Calculated properties

an O vacancy in a stack of orthorhombic Hf0.5Zr0.5O2 between W(001) electrodes with 6.0 more O per nm², 1.4 Å from the electrode's outer plane at interface 2, at a site bonded to 1 Hf + 2 W, 7.5×10¹³ per cm² by DFT (r2SCAN) (remark: one site in one model; the defect moves or rebonds away from this site; includes another atom's leaving its site) → number of electrons transferred from the defect to the electrode (Bader) 0.85, smallest W-W separation across the vacancy 3.03 Å
interstitial carbon in a stack of amorphous Al₂O₃ sandwiched between Mo(110) electrodes, d = 1.3 Å from the electrode's outermost plane, interface 1, 8.9×10¹³ cm^-2 by DFT (PBEsol) (remark: one site in one model) → number of electrons transferred from the defect to the electrode (Bader) -0.93, carbon Bader charge -1.90 e
interstitial O in a stack of amorphous HfO2 between Ru(0001) electrodes, 2.2 Å from the electrode's outer plane at interface 1, 10.5×10¹³ per cm² by DFT (PBEsol) (remark: one site in one model) → number of electrons transferred from the defect to the electrode (Bader) -0.87, oxygen Bader charge -1.24 e
F on O's site in a stack of amorphous SiO₂ between Ru(0001) electrodes with 1.1 more O per nm², mixed Ru/Si site (1 Ru, 1 Si), 2.4 Å from the electrode's outermost plane at interface 1, 10.5×10¹³ cm⁻² by DFT (r2SCAN) (remark: one site in one model) → number of electrons transferred from the defect to the electrode (Bader) 0.47, minimum bond length at the F atom (F–Si bond) 1.61 Å, fluorine Bader charge -0.88 e
an O vacancy in a stack of monoclinic HfO2(010) between Mo(110) electrodes, 1.6 Å from the electrode's outer plane at interface 1, at a site bonded to 2 Hf + 2 Mo, 9.4×10¹³ per cm² by DFT (PBEsol) (remark: one site in one model) → number of electrons transferred from the defect to the electrode (Bader) 0.86
O_i defect in a TaN(001)/a-SiO₂/TaN(001) capacitor stack with an added O areal density of 4.0 nm⁻², d = 2.1 Å from the electrode's outermost plane, interface 2, 8.0×10¹³ cm^-2 by DFT (r2SCAN) (remark: one site in one model) → number of electrons transferred from the defect to the electrode (Bader) -0.80, minimum bond length at the O atom (O–Ta bond) 1.71 Å, oxygen Bader charge -0.95 e
H_i in an amorphous-SiO₂ stack bounded by Mo(110) electrodes, with 1.8 more O atoms per nm², d = 1.0 Å from the electrode's outermost plane, interface 1, 8.9×10¹³ cm^-2 by DFT (PBEsol) (remark: one site in one model) → number of electrons transferred from the defect to the electrode (Bader) -0.39, hydrogen Bader charge -0.41 e
Nb_Hf in the TiN(001)/m-HfO₂(010)/TiN(001) stack with 3.7 excess O per nm², 2.9 Å from the outer electrode plane, interface 1, nearest neighbours 6 O, 9.4×10¹³ per cm² by hybrid DFT (HSE06) (remark: one site in one model) → number of electrons transferred from the defect to the electrode (Bader) 0.42, niobium Bader charge 2.91 e
F on O's site in a stack of amorphous ZrO2 between TiN(001) electrodes, 2.0 Å from the electrode's outer plane at interface 1, at a site bonded to 1 Ti + 3 Zr, 8.6×10¹³ per cm² by hybrid DFT (HSE06) (remark: one site in one model; includes another atom's leaving its site) → number of electrons transferred from the defect to the electrode (Bader) 0.97, fluorine Bader charge -0.83 e
interstitial oxygen in a stack of amorphous Al₂O₃ sandwiched between Pt(111) electrodes, d = 1.2 Å from the electrode's outermost plane, interface 1, 9.9×10¹³ cm^-2 by DFT (PBEsol) (remark: one site in one model) → number of electrons transferred from the defect to the electrode (Bader) -0.95, oxygen Bader charge -1.03 e
F on O's site in a stack of amorphous SiO₂ between W(110) electrodes with 1.8 more O per nm², mixed Si/W site (1 Si, 2 W), 3.0 Å from the electrode's outermost plane at interface 1, 8.8×10¹³ cm⁻² by DFT (r2SCAN) (remark: one site in one model; the defect moves or rebonds away from this site) → number of electrons transferred from the defect to the electrode (Bader) 0.56, minimum bond length at the F atom (F–Si bond) 1.58 Å, fluorine Bader charge -0.89 e
F_i in an amorphous-HfO₂ stack bounded by W(110) electrodes, with 6.2 more O atoms per nm², d = 2.2 Å from the electrode's outermost plane, interface 1, 8.8×10¹³ cm^-2 by LAK (remark: one site in one model) → number of electrons transferred from the defect to the electrode (Bader) -0.53, fluorine Bader charge -0.80 e
V_O in TaN(001)/a-HfO₂/TaN(001) with 4.8×10¹⁴ cm⁻² extra O, mixed Hf/Ta site (2 Hf, 1 Ta), 2.0 Å from the electrode's outermost plane at interface 1, 8.0×10¹³ cm⁻² by hybrid DFT (HSE06) (remark: one site in one model; includes another atom's leaving its site; only metastable here) → number of electrons transferred from the defect to the electrode (Bader) 1.19
an O vacancy in a stack of amorphous HfO2 and amorphous SiO2 between TiN(001) electrodes with 1.7 more O per nm², 4.5 Å from the electrode's outer plane at interface 1 (with the amorphous HfO2), in the amorphous HfO2, at a site bonded to 3 Hf, 8.6×10¹³ per cm² by hybrid DFT (HSE06) (remark: one site in one model; only metastable here) → number of electrons transferred from the defect to the electrode (Bader) 0.00, smallest Hf-Hf separation across the vacancy 3.38 Å
H_i in an amorphous-Al₂O₃ stack bounded by W(110) electrodes, with 6.2 more O atoms per nm², d = 1.2 Å from the electrode's outermost plane, interface 1, 8.8×10¹³ cm^-2 by DFT (PBEsol) (remark: one site in one model) → number of electrons transferred from the defect to the electrode (Bader) -0.37, hydrogen Bader charge -0.40 e
Al substituting for Hf in a stack of orthorhombic Hf₀.₅Zr₀.₅O₂ sandwiched between TiN(111) electrodes, 6.3×10¹³ defects/cm² in orthorhombic Hf₀.₅Zr₀.₅O₂, on a site with 7 O neighbors, 7.7 Å from the electrode's surface plane at interface 2 by LAK (remark: one site in one model) → number of electrons transferred from the defect to the electrode (Bader) -0.03, aluminum Bader charge 2.60 e
V_O in Pt(111)/a-HfO₂/Pt(111), N = 9.9×10¹³ cm⁻², a-HfO₂ site coordinated to 4 Hf, 3.7 Å from the electrode's outermost plane at interface 2 by hybrid DFT (HSE06) (remark: one site in one model; includes another atom's leaving its site; run without spin) → number of electrons transferred from the defect to the electrode (Bader) 0.81, smallest Hf-Hf separation across the vacancy 3.86 Å
substitutional Si_Al in the TiN(001)-electrode/a-Al₂O₃/TiN(001)-electrode stack, 3.0 Å from the outer electrode plane, interface 1, nearest neighbours 4 O, 8.6×10¹³ per cm² by hybrid DFT (HSE06) (remark: one site in one model) → number of electrons transferred from the defect to the electrode (Bader) -0.70, silicon Bader charge 1.82 e
substitutional H_O in the Ti₃AlC(001)-electrode/a-HfO₂/Ti₃AlC(001)-electrode stack, mixed Al/Hf site (1 Al, 2 Hf), 1.8 Å from the electrode's outermost plane at interface 1, 7.2×10¹³ cm⁻² by LAK (remark: one site in one model) → number of electrons transferred from the defect to the electrode (Bader) 0.42, hydrogen Bader charge -0.81 e
O_i defect in a TiN(001)/a-SiO₂/TiN(001) capacitor stack with an added O areal density of 1.7 nm⁻², d = 1.8 Å from the electrode's outermost plane, interface 2, 8.6×10¹³ cm^-2 by hybrid DFT (HSE06) (remark: one site in one model) → number of electrons transferred from the defect to the electrode (Bader) -1.28, oxygen Bader charge -1.45 e